Computed values

PET-OMat-S (machine-learned potential) run on trigonal BeHg2Te3 [P3m1] finished: bulk modulus = 38 GPa
SevenNet-0 (machine-learned potential) run on hexagonal YCoGa [P-62m] finished: bulk modulus = 97 GPa
DFT (PBEsol) run on monoclinic BaAuBiSe3 [P21/m] finished: bulk modulus = 41 GPa
DFT (PBEsol) run on tetragonal Zr3RuFe2 [P4/mmm] finished: bulk modulus = 179 GPa
PET-OMAD-S (machine-learned potential) run on Ni2In-type Zr2Al finished: bulk modulus = 99 GPa
r2SCAN meta-GGA run on rhombohedral Ta3Nb4Co6 [R-3m] finished: bulk modulus = 234 GPa
PET-OMat-S (machine-learned potential) run on HfZr2Ru3Co3Al3 [Imm2] finished: bulk modulus = 180 GPa
DFT (PBEsol) run on rhombohedral Fe2Ir3 [R-3m] finished: bulk modulus = 281 GPa